Calculated properties

Sr4BaTe5 in I4/mmm, no. 139 by mBEEF -> volume 40 Å³/atom
VCu in Pmma, no. 51 by r²SCAN -> volume 12 Å³/atom
V4Mo3W in Fmmm, no. 69 by HSE06 -> density of states within about 0.4 eV of the Fermi level 0.727 states/eV per atom, highest zone-centre vibration of the computed cell 309.4 cm⁻¹, energy of mixing from VMo and VW in the Cmmm structure 1.269 meV/atom
Fe4HfSi3 in P4/mmm, no. 123, (001) biaxial strain, ε∥ = -3%, ε⊥ = 0 by r²SCAN -> mean distance to the nearest neighbour 2.374 Å, shortest distance from Fe to its first shell of neighbours 2.340 Å, longest distance from Fe to its first shell of neighbours 3.084 Å
Cd3Hg3S2Se4 in P-3m1, no. 164, same cell size and shape as Cd3Sn3S2Se4 by LDA -> density of states within about 0.4 eV of the Fermi level 0.399 states/eV per atom
zincblende ZnTe, uniaxial strain ∥ [111]: +0.8% by PBEsol (remark: doubtful) -> mean electronic relative permittivity 9.134, long-wavelength refractive index (mean over directions) 3.022; vs measured: unstrained ZnTe (F-43m): electronic permittivity 7.28 (300 K); unstrained ZnTe (cubic, F-43m): refractive index 2.99 (at 633 nm)
Co8N in Fm-3m, no. 225 by r²SCAN -> density of states within about 0.2 eV of the Fermi level 0.765 states/eV per atom, spin polarisation near the Fermi level -68.08 %, largest spin moment on one atom 2.087 μB
TiTa3N4 in P-6m2, no. 187, same cell size and shape as TiMo3N4 by PBEsol -> phonon-limited resistivity at 300 K 28 μΩ cm
Ba2Sb in Fm-3m by LDA -> lowest optical phonon at the zone centre (negative if imaginary) 79.01 cm⁻¹
Al3BP3N in Pmm2, no. 25 by LDA -> formation energy -0.5 eV/atom
MgC2 in P42/mnm, no. 136, (110) biaxial strain, ε∥ = +1.6%, ε⊥ = 0 by PBEsol -> lowest optical phonon at the zone centre (negative if imaginary) -119.1 cm⁻¹, mean electronic relative permittivity 4.232, long-wavelength refractive index (mean over directions) 2.057
GaAl2As3 in C2221, no. 20 by PBEsol (remark: without LO-TO splitting) -> highest zone-center phonon frequency 377 cm-1